We ran r2SCAN+rVV10 on C32H34N2O2S2 in P-1 (at 1.5 GPa) (remark: doubtful) and found that its hole mass (harmonic mean over directions) is 6.965 m_e.